[LDA] CaY₂Cu (space group P4/mmm), (110) surface plane, 12.4-Å-thick slab: vacuum work function = 3.12 eV
[GGA-PBEsol] Bi₂SO₆ (space group C2/c), (001) surface plane, 11.7-Å-thick slab: theoretical energy band gap = 3.14 eV
[SevenNet-0 (machine-learned potential)] CaAg₂SiSe₄ (space group I222), (100) surface plane, 3.5-Å-thick slab: surface energy per unit area = 0.17 J m⁻²
[LDA] HfZr₃Sb₂As₂ (space group P3m1), Bi_{As} (next to 6 Zr), 1/8 substitution: average DOS within approximately ±0.4 eV of the Fermi level = 0.359 states/eV per atom
[vdW-DF] Sr₃SiS (space group Imma): formation energy = -1.20 eV/atom
[r²SCAN] La₂Y₂PtCu₃ (space group Pmm2): V/N = 23.5 Å^3/atom
[HSE] Sc4Ga3Ge (space group Pmm2), neutral Sc vacancy (next to 5 Ga and 2 Ge), 32-atom cell, from the pure elements (remark: doubtful: it includes the strain energy of another functional's geometry): defect formation enthalpy ΔHf = 3.07 eV
[GGA-PBEsol] Zr₄Au₃In (space group P4/mmm), neutral Zr_{In}, 32-atom supercell, elemental reference states: defect formation enthalpy ΔHf = 0.85 eV